Compound, Symmetry, Theory, Result
BaF₆LuRb, P6̄, r²SCAN, volumetric mass density 6.20 g cm⁻³; energy relative to competing phases 44 meV/atom; energy of cohesion 5.37 eV atom⁻¹
AgLuTl, P6̄2m, r²SCAN, volumetric mass density 11.98 g cm⁻³; energy relative to competing phases 5 meV/atom; energy of cohesion 3.36 eV atom⁻¹; density of states at the Fermi level 0.27 per eV per atom